Q: What does WC give for Si3CO8 in C2 (remark: doubtful: it includes the strain energy of another functional's geometry)?
A: The enthalpy of formation is -2.25 eV/atom.

Task: estimate the DFT-PBEsol result for ZnBaGe3 in I4mm.
Answer: enthalpy of formation -0.38 eV/atom

Q: What does DFT-PBEsol give for Al4CuNiRu2 in I4mm?
A: The enthalpy of formation is -0.58 eV/atom.

Q: What does DFT-PBEsol give for RhTiSi in Pnma?
A: The enthalpy of formation is -1.03 eV/atom.

Task: estimate the TM result for WTiP2 in P-3m1 (remark: doubtful: it includes the strain energy of another functional's geometry).
Answer: enthalpy of formation -0.82 eV/atom

Q: What does DFT-PBEsol give for Al5Ru2Mn in I4/mmm?
A: The enthalpy of formation is -0.50 eV/atom.

Q: What does DFT-r2SCAN give for CuAgCs2Br3Cl3 in Fmm2?
A: The enthalpy of formation is -1.29 eV/atom.

Q: What does PET-OMAD-S (machine-learned potential) give for CaCu2As2 in P-3m1?
A: The enthalpy of formation is -0.43 eV/atom.

Q: What does DFT-HSE06 give for SnRh2 in Pnma (remark: doubtful: it includes the strain energy of another functional's geometry)?
A: The enthalpy of formation is -0.55 eV/atom.

Task: estimate the SCAN result for Ba4GeTeIBr in P2/m (remark: doubtful: it includes the strain energy of another functional's geometry).
Answer: enthalpy of formation -1.66 eV/atom

Q: What does optB88-vdW give for a sheet of HfSnPtS6 in P312 (1 layer) (remark: doubtful: it includes the strain energy of another functional's geometry)?
A: The enthalpy of formation is -0.85 eV/atom.

Task: estimate the BEEF-vdW result for Ti2ZrHfS8 in P2/m.
Answer: enthalpy of formation -1.48 eV/atom

Task: estimate the SOGGA result for PtNiSe4 in P1 (remark: doubtful: it includes the strain energy of another functional's geometry).
Answer: enthalpy of formation -0.34 eV/atom

Task: estimate the DFT-r2SCAN result for Ni3CoSi4 in Pmc2_1.
Answer: enthalpy of formation -0.48 eV/atom

Q: What does DFT-HSE06 give for Ag2GeS3 in Cc?
A: The enthalpy of formation is -0.31 eV/atom.
In experiments on Ag2GeS3 (Cmc21), the formation enthalpy is -198 kJ/mol (298 K, EMF).

Task: estimate the DFT-PBEsol result for LuLiRb2Cl6 in Fm-3m.
Answer: enthalpy of formation -2.15 eV/atom